Computed values

| crystal | case | theory | mean Al-C bond length [angstrom] | shortest nonbonded H...H distance between molecules [angstrom] | shortest intermolecular d(C···H) [angstrom] | shortest intermolecular d(Si···H) [angstrom] |
|---|---|---|---|---|---|---|
| solid Al3(CH2SiMe3)6H3 (CH2SiMe3 has SMILES C[Si](C)(C)[CH2-]) | molecular crystal, space group P21/c, 4 formula units per primitive cell, an ordered model of a disordered crystal | rev-vdW-DF2 | 1.963 | 2.19 | 2.77 | 3.42 |